{"formula": "alpha-Ta", "case": "(311) slab, t_film = 6.4 Å", "xc": "DFT (r2SCAN)", "surface energy [J/m2]": 2.9, "measured": "Ta (bcc, Im-3m): mean surface energy 2.9 J/m² (best value, extrapolated to 0 K)"}
{"formula": "LaAg₂Zn₂", "sg": "I4/mmm, #139", "case": "(100) slab, t_film = 6.4 Å", "xc": "HSE12s", "remark": "doubtful: it includes the strain energy of another functional's geometry", "surface energy [J/m2]": 0.9}
{"formula": "Sc₄RuCo", "sg": "I422, #97", "case": "(100) slab, t_film = 12.5 Å", "xc": "hybrid DFT (HSE06)", "remark": "doubtful: it includes the strain energy of another functional's geometry", "surface energy [J/m2]": 1.1}
{"formula": "Y₂Au₂Bi", "sg": "P4/mbm, #127", "case": "(100) slab, t_film = 11.8 Å", "xc": "hybrid DFT (HSE06)", "remark": "doubtful: it includes the strain energy of another functional's geometry", "surface energy [J/m2]": 1.1}
{"formula": "MgCu2Se2", "sg": "R-3m", "case": "(11-20) surface, 7.8 Å film", "xc": "MACE-MPA-0 (machine-learned potential)", "surface energy [J/m2]": 0.4}
{"formula": "Zr₂MoGe₂", "sg": "P4/mbm, #127", "case": "(100) slab, t_film = 10.2 Å", "xc": "SevenNet-0 (machine-learned potential)", "surface energy [J/m2]": 2.0}
{"formula": "PdNiSn₄", "sg": "P4/mmm, #123", "case": "(101) slab, t_film = 7.3 Å", "xc": "hybrid DFT (HSE06)", "remark": "doubtful: it includes the strain energy of another functional's geometry", "surface energy [J/m2]": 0.6}
{"formula": "AlNbO₄", "sg": "P2/c, #13", "case": "(001) slab, t_film = 9.7 Å", "xc": "hybrid DFT (HSE06)", "surface energy [J/m2]": 1.4}
{"formula": "Au₃Ag₄", "sg": "C2/m, #12", "case": "(100) slab, t_film = 12.3 Å", "xc": "DFT (r2SCAN)", "surface energy [J/m2]": 1.0}
{"formula": "LaTiO3", "sg": "C2/m", "case": "(001) surface, 5.8 Å film", "xc": "DFT (PBEsol)", "surface energy [J/m2]": 1.4}
{"formula": "TiAl3N4", "sg": "I4/mmm", "case": "(100) surface, 10.3 Å film", "xc": "TM", "remark": "doubtful: it includes the strain energy of another functional's geometry", "surface energy [J/m2]": 1.7}
{"formula": "Cs₂GeF₂Cl₄", "sg": "I4/mmm, #139", "case": "(100) slab, t_film = 3.5 Å", "xc": "DFT-LDA", "remark": "doubtful: it includes the strain energy of another functional's geometry", "surface energy [J/m2]": 0.2}
{"formula": "MgY₃Ir₃Zn₂", "sg": "Amm2, #38", "case": "(010) slab, t_film = 18.3 Å", "xc": "r2SCAN+SOC", "remark": "doubtful: it includes the strain energy of another functional's geometry", "surface energy [J/m2]": 1.5}
{"formula": "MgLaCu", "sg": "P-62m", "case": "(10-10) surface, 19.8 Å film", "xc": "DFT (r2SCAN)", "surface energy [J/m2]": 1.1}
{"formula": "NbV₆Mo₂", "sg": "C2/m, #12", "case": "(100) slab, t_film = 9.1 Å", "xc": "r2SCAN+D3(BJ)-ATM+SOC", "surface energy [J/m2]": 3.2}
{"formula": "ScAg₂Zn", "sg": "P4mm, #99", "case": "(110) slab, t_film = 11.7 Å", "xc": "DFT-LDA", "remark": "doubtful: it includes the strain energy of another functional's geometry", "surface energy [J/m2]": 1.2}
{"formula": "IrCu", "sg": "P4/nmm, #129", "case": "(101) slab, t_film = 10.1 Å", "xc": "DFT (PBEsol)", "surface energy [J/m2]": 2.5}
{"formula": "RuAl₂", "sg": "I4/mmm, #139", "case": "(001) slab, t_film = 8.4 Å", "xc": "AM05", "remark": "doubtful: it includes the strain energy of another functional's geometry", "surface energy [J/m2]": 2.0}
{"formula": "Ti₂TaAl₃", "sg": "Cmmm, #65", "case": "(010) slab, t_film = 17.8 Å", "xc": "DFT-LDA", "remark": "doubtful: it includes the strain energy of another functional's geometry", "surface energy [J/m2]": 1.8}
{"formula": "SrHfPd₂", "sg": "P4/mmm, #123", "case": "(110) slab, t_film = 7.2 Å", "xc": "DFT (PBEsol)", "surface energy [J/m2]": 1.0}
{"formula": "TaNb2Al9", "sg": "C2/m", "case": "(100) surface, 4.3 Å film", "xc": "DFT (r2SCAN)", "surface energy [J/m2]": 2.3}
{"formula": "La₂PdO₂", "sg": "I4/mmm, #139", "case": "(100) slab, t_film = 3.9 Å", "xc": "MACE-MPA-0 (machine-learned potential)", "surface energy [J/m2]": 0.7}
{"formula": "CoCu₃", "sg": "P6̄m2, #187", "case": "(112̄0) slab, t_film = 3.7 Å", "xc": "DFT (PBEsol)", "surface energy [J/m2]": 2.1}
{"formula": "ordered HgSe₀.₅Te₀.₅", "sg": "P4̄m2, #115", "case": "(100) slab, t_film = 20.2 Å", "xc": "DFT (r2SCAN)", "surface energy [J/m2]": 0.2}